We ran r²SCAN on pyrochlore Y2Pt2O7 and found that its bulk modulus B0 is 212 GPa.
When Mg4Se3S (space group R3m) is calculated with r²SCAN, the V/N is 25.4 Å³/atom.
We ran a fit to the RPA's screening (on r2SCAN's bands) on Ag2Ga2Te3S (space group C2) and found that its screening wave vector is 1.18 Å⁻¹.
When TaMnP (space group Pnma) is calculated with r²SCAN, the maximum atomic magnetic moment μ_max is 2.31 Bohr magnetons, the magnetisation μ0M is 0.00 T, the unsigned degree of spin polarisation at EF is 0.00 % and the FM stabilisation energy against the most favourable competing order is -114 meV per magnetic atom.
We ran r2SCAN, harmonic on Hf3ZnO (space group Cmcm) and found that its r2SCAN-calculated lowest optical vibrational frequency at Γ (minus sign for imaginary modes) is 80 cm⁻¹, its highest q = 0 phonon frequency from the analytic part of the r2SCAN dynamical matrix is 433 cm⁻¹, its lowest cell-doubling phonon frequency (r2SCAN, negative if imaginary) is 44 cm⁻¹, its r2SCAN most negative phonon frequency (0 if no imaginary modes) is 0 cm⁻¹, its max. phonon freq. (r2SCAN) is 433 cm⁻¹ and its mean vibrational frequency from the r²SCAN functional is 186 cm⁻¹.
When Li5TaO5 (space group C2/m) is calculated with r²SCAN, the net spin moment is 0.00 μB per atom.
When shcherbinaite (V2O5) is calculated with PBEsol+DMFT at 600 K, the DMFT magnetic-ion character of the band-edge states (lesser of the two edge values, 0 if there is no gap or a broad band defines it) is 0.00 %.
We ran r²SCAN on Sr6Cu3N5 (space group P42mc) and found that its net spin moment is 0.00 μB per atom.
When NaAgGa2O4 (space group I-4) is calculated with r²SCAN, the bulk modulus B0 is 96 GPa.
We ran LAK on BeZnSi2P4 (space group I-4) and found that its calculated density is 2.91 g/cc and its formation energy with respect to competing phases is 15 meV atom⁻¹.
We ran HSE06 on Ga2VSe4 (space group P-3m1) and found that its computed minimum direct band gap is 1.17 eV.
We ran PBEsol+DMFT at 600 K on Ba3Fe2O6 (space group I4/mmm) and found that its magnetic-ion contribution to the states at the poorer edge of that gap is 48 %.
When Zr5Si3H (space group P63/mcm) is calculated with r²SCAN, the calculated density is 5.76 g/cc, the cohesion energy is 5.82 eV per atom and the electronic DOS g(EF) is 0.457 per eV per atom.
We ran r²SCAN on Mn2Pd4InSb (space group R-3m) and found that its calculated density is 9.78 g/cc, its formation energy with respect to competing phases is 22 meV atom⁻¹, its cohesion energy is 3.99 eV per atom and its electronic DOS g(EF) is 0.37 per eV per atom.
We ran HSE06 on BaAl2Te4 (space group P4/nbm) and found that its computed minimum direct band gap is 2.26 eV.
We ran r²SCAN on CoRh (space group P4/mmm) and found that its calculated density is 10.55 g/cc, its formation energy with respect to competing phases is 48 meV atom⁻¹, its cohesion energy is 5.06 eV per atom and its electronic DOS g(EF) is 0.80 per eV per atom.
We ran r²SCAN on SrZn2N2 (space group P-3m1) (gap: own, wavelength: 589, thickness: 500) and found that its computed absorption onset offset E_onset − Eg is 0.03 eV, its computed EP at the smallest direct gap is 4.44 eV, its index of refraction at 589 nm is 2.76 and its birefringence at a wavelength of 589 nm is 0.080.
When aluminate sodalite Sr4Al6O12S is calculated with diffusion Monte Carlo on cohesion (with LDA's fixed nodes, against r2SCAN), the DMC correction to the cohesive energy is -0.01 eV per atom.
When MgGa2GeN4 (space group I-42m) is calculated with G0W0@HSE06, the min. Eg^dir (G0W0, HSE06 start) is 4.09 eV and the G0W0 offset of the lowest direct gap above the band gap (HSE06 starting point) is 0.00 eV.
When Mn2FeAl (space group Imm2) is calculated with r²SCAN, the bulk modulus B0 is 105 GPa.
When Cu2Mn3O8 (space group C2/m) is calculated with r²SCAN, the enthalpy of formation is -1.61 eV per atom.
We ran r²SCAN on Y2O2(CN2) (space group P63/mmc) and found that its enthalpy of formation is -2.40 eV per atom.
When a (110)-oriented surface of GaO (space group Imm2) is calculated with r²SCAN, the surface energy per unit area is 1.06 J/m^2.
When the (0001) surface of Th2Zn17-type Sm2Fe15Al2 (space group R-3m) is calculated with r²SCAN, the surface energy per unit area is 1.91 J/m^2.
We ran r²SCAN on Ag2MgSiSe3S (space group Pc) and found that its bulk modulus B0 is 53 GPa.
When Ag2CdGeTe4 (space group I-4) is calculated with G0W0@r2SCAN, the minimum direct gap from r²SCAN-based G₀W₀ is 0.74 eV and the difference between the direct and fundamental band gaps (G0W0 from r2SCAN) is 0.00 eV.
We ran r²SCAN on the (010) surface of Ca2ZrO4 (space group Pbam) and found that its surface energy per unit area is 1.27 J/m^2.
We ran r2SCAN+rVV10 on K2ZnTe2 (space group Ibam) and found that its enthalpy of formation is -1.03 eV per atom.
We ran r²SCAN on Nb5Si3 (space group P63/mcm) and found that its calculated density is 7.02 g/cc, its formation energy with respect to competing phases is 107 meV atom⁻¹, its cohesion energy is 6.40 eV per atom and its electronic DOS g(EF) is 0.51 per eV per atom. In experiments on it, the density is 7.05 g/cm³ (hexagonal, stabilized by carbon, nitrogen and boron).
We ran HSE06 on Cu2BeSnS4 (space group I-42m) and found that its computed minimum direct band gap is 1.17 eV.
We ran r²SCAN on CaCuP (space group P63/mmc) and found that its V/N is 18.3 Å³/atom.
When a (112)-oriented surface of ScV2Ga4 (space group I4/mmm) is calculated with r²SCAN, the work function Φ is 4.25 eV.